Compound, Case, Method, Remark, Shortest bond from adsorbate I to surface Ru [Å]
EtI adsorbed on bare Ru(0001), "coverage 0.99 per nm², intact", vdW-DF2, "at best metastable, as a reacted form is lower in r2SCAN+rVV10", 2.87